Task: estimate the DFT-HSE06 result for Ni$_{2}$AuCu$_{8}$ [C2/m].
Answer: density of states within about 0.4 eV of the Fermi level 0.298 states/eV per atom

Q: What does DFT-PBEsol give for Ba2Sr2Ca3 [P-1]?
A: The density of states within about 0.2 eV of the Fermi level is 1.224 states/eV per atom, the shear modulus (Hill average) is 6.74 GPa, the Young's modulus (Hill average) is 17.23 GPa, the Poisson's ratio (Hill average) is 0.278, the longitudinal speed of sound in a polycrystal is 2.786 km/s and the transverse speed of sound in a polycrystal is 1.545 km/s.

Q: What does PET-MAD-S 1.6+D3(BJ) (machine-learned potential) give for a (11-20)-oriented surface of InAlSbAs [P3m1] (thickness t = 4.3 Å)?
A: The surface energy is 0.6 J/m².

Q: What does r²SCAN+SOC give for a (11-20)-oriented surface of SrCa$_{2}$Mg$_{2}$Ga$_{2}$ [R-3m] (thickness t = 9.7 Å)?
A: The density of states within about 0.2 eV of the Fermi level is 0.501 states/eV per atom.

Task: estimate the r²SCAN+D3(BJ) result for Zn at the In position (ZnIn) (site 3 of 3) in In$_{3}$GaSe$_{4}$ [Cm] (site fraction 1/12).
Answer: substitution energy 0.7 eV

Task: estimate the DFT-r2SCAN result for Si$_{3}$C$_{2}$Ge [Pmn2$_{1}$].
Answer: volume 13 Å³ per atom

Q: What does DFT-PBEsol give for a film, in (001) orientation, of Sc$_{3}$Se (around 8 Å in thickness)?
A: The lattice constant a is 3.566 Å, the lattice constant b is 10.88 Å, the mean distance to the nearest neighbour is 2.729 Å and the height between the outermost atoms is 7.437 Å.

Q: What does DFT-HSE06 give for Mg$_{3}$S$_{2}$Se [Cm]?
A: The lattice constant a is 7.042 Å, the lattice constant b is 12.20 Å, the lattice constant c is 7.046 Å, the density is 2.512 g/cm³, the mean distance to the nearest neighbour is 2.467 Å and the β of the conventional cell is 109.4 °.

Task: estimate the DFT-r2SCAN result for a (001)-oriented surface of Cu$_{3}$Nb$_{2}$O$_{8}$ [P-1] (thickness t = 5.8 Å) (remark: not the ground state).
Answer: surface energy 0.8 J/m²

Q: What does DFT-PBEsol give for Ba$_{4}$Sn$_{2}$Bi$_{5}$ [P-1]?
A: The lattice constant a is 5.049 Å, the lattice constant b is 8.160 Å and the lattice constant c is 9.789 Å.

Task: estimate the DFT-r2SCAN result for Te at the P position (TeP) (site 1 of 5) in beryllium diphosphide [C2/c] (site fraction 1/16).
Answer: theoretical widest gap near the Fermi level 0.876 eV and theoretical gap between filled and empty levels 0.000 eV

Q: What does DFT-HSE06 give for a neutral Pt vacancy defect (VPt) in ZrIr$_{2}$Pt [P4/mmm] (simulation box of 32 atoms)?
A: The density of states within about 0.4 eV of the Fermi level is 0.428 states/eV per atom.

Task: estimate the DFT-HSE06 result for a film, in (001) orientation, of InSn$_{2}$ (ca. 7 Å thick, outermost tin exchanged for antimony) (remark: doubtful).
Answer: density of states within about 0.2 eV of the Fermi level 0.553 states/eV per atom

Task: estimate the HISS+SOC result for a (11-20)-oriented surface of PbGeTeO$_{6}$ [P312] (thickness t = 10.2 Å).
Answer: ionization energy 8.6 eV

Task: estimate the r²SCAN+rVV10 result for a (100)-oriented surface of YNiSiN [P4/nmm] (thickness t = 3.6 Å).
Answer: density of states within about 0.2 eV of the Fermi level 0.270 states/eV per atom

Q: What does DFT-HSE06 give for a film, in (110) orientation, of RhPtPd$_{2}$Ga$_{2}$ (approximately 7 Å thick, indexed in the ordered unit cell, with In on the outermost Ga sites)?
A: The theoretical band gap is 0.0 eV.

Q: What does HISS give for LuZn$_{2}$ [Imma]?
A: The theoretical band gap is 0.0 eV.

Q: What does HISS give for a two-dimensional (2D) nanosheet of rhenium ditelluride?
A: The electron affinity is 3.6 eV.

Q: What does DFT-HSE06 give for Mg$_{25}$Mn$_{2}$Se$_{27}$ [I-4m2] (middle impurity pair)?
A: The shortest distance between the two Mn atoms is 5.953 Å.

Task: estimate the DFT-r2SCAN result for a (001)-oriented surface of Eu$_{5}$Pd$_{2}$ [C2/c] (thickness t = 7.6 Å).
Answer: work function 2.8 eV

Q: What does DFT-r2SCAN give for a neutral C vacancy (next to 4 Nb and 2 Ta) in HfTaNbC3 [P4mm] (48-atom cell)?
A: The density of states within about 0.4 eV of the Fermi level is 0.278 states/eV per atom.

Task: estimate the DFT-r2SCAN result for Ge at the In position (GeIn) (site 3 of 4) in In$_{4}$Al$_{4}$P$_{7}$As [Pm] (site fraction 1/8).
Answer: theoretical widest gap near the Fermi level 0.808 eV and theoretical gap between filled and empty levels 0.000 eV

Task: estimate the DFT-PBEsol result for Sc$_{3}$Pt$_{2}$ [P-3m1].
Answer: bulk modulus 119 GPa

Q: What does DFT-r2SCAN give for a (10-11)-oriented surface of nickel(II) stannate [R-3] (thickness t = 8.6 Å)?
A: The electron affinity is 5.3 eV.